TaNbMo2Co8 (P3m1) / RPBE (remark: doubtful) / magnetic moment: 0.2 μB/atom
orthorhombic Sr2CaF6 (Immm), biaxially strained by +3.6% in the (001) plane / r²SCAN0 / computed smallest direct gap: 10.12 eV
TiNb2CN2 (P3m1) / GGA-PBEsol / single-crystal elastic constant C33: 455.8 GPa / single-crystal elastic constant C44: 214.4 GPa / νH: 0.275 / polycrystalline longitudinal elastic wave velocity vl: 8.502 km s⁻¹ / aggregate shear-wave velocity VS: 4.739 km s⁻¹ / Debye characteristic temperature from elastic data: 721.9 K
trigonal Ga2AlP2As (P3m1) / HSE06@PBE / computed smallest direct gap: 2.340 eV
CdZnS2 (P3m1), +2% uniaxial strain along [11-20] / GGA-PBE / mean atomic volume: 23 Å³ per atom
trigonal In3PAsSb (P3m1) / PBE+D3 / mean atomic volume: 30 Å³ per atom
monoclinic Sn3Si2 (Cm) / r²SCAN / mean atomic volume: 29 Å³ per atom
SnSiO4 (Cmmm), +0.8% uniaxial strain along [100] / PBE+D3 / computed smallest direct gap: 1.469 eV
wurtzite cadmium(II) selenide (P63mc) / SCAN / computed energy gap: 1.0 eV; vs observed: band gap 1.8 eV (hexagonal)
rhombohedral Ge2ZrTiO6 (R3m), uniaxial [0001] strain of -2.4% / HSE06 / computed smallest direct gap: 3.802 eV
tetragonal Fe2PtNi9 (P4/mmm), uniaxially strained by +2% along [100], zero transverse strain / GGA-PBE / D(E) averaged from about 0.4 eV below to about 0.4 eV above EF: 1.108 states/eV per atom / spin polarization around the Fermi energy: -55.42 % / max. atomic spin moment ms: 2.915 Bohr magnetons / ΔE vs. the undeformed cell: 3.643 meV/atom / uniaxial normal stress (compression negative): 5.172 GPa
hexagonal NbMo3Se8 (P-6m2) / PBE+D3(BJ) / formation enthalpy: -0.7 eV per atom